Within r2SCAN meta-GGA, DyMnB4 (space group No. 55) is found to have an incompressibility of 194 GPa.
Within r2SCAN meta-GGA, Ti2Ir2PdCuAl2 (space group P-4m2) is found to have an incompressibility of 202 GPa.
Sc6Ag5Bi (space group No. 71) was studied in r2SCAN meta-GGA, where its incompressibility equals 83 GPa.
Sc4Au2In5 (space group No. 10) was studied in r2SCAN meta-GGA, where its incompressibility equals 78 GPa.